{"formula": "monoclinic Li4BaSr3P4", "sg": "C2/m, No. 12", "xc": "DFT-PBEsol", "avg. distance from Ba to its 12 NNs [Å]": 3.299, "avg. distance from Sr to its 12 NNs [Å]": 3.215}
{"formula": "rhombohedral GeSe2 (germanium diselenide)", "sg": "R-3m, No. 166", "case": "same cell size and shape as HfSe2", "xc": "HSE06+D3(BJ)", "remark": "doubtful", "calculated band gap [eV]": 0.29, "experiment": "unstrained GeSe2 (amorphous): optical gap 2.25 eV"}